compound	symmetry	case	theory	remark	electron band mass [m₀]
Ba2Si3O8 (dibarium trisilicate)	P21, no. 4	+0.75% (001) biaxial strain	TASK	-	0.51
Sc3AlO6	R3, no. 146	under 9 GPa	mBJ	doubtful	2.60
Mg3Cd3S4Se2	P3m1, no. 156	-	HSE06	-	0.21
La4InGa3O12	P-1, no. 2	-	PBEsol	-	0.53
Cu2InBTe4	I-4, no. 82	-	WC	-	0.07
ZnAl4As4S	R3m	-1.2% biaxial strain in the (0001) plane	PBEsol	-	0.33
MgAuF5	P-1, no. 2	-	v2-sregTM	doubtful	3.44
Fr2NaLiSe2	P-4m2, no. 115	-	r²SCAN	-	0.23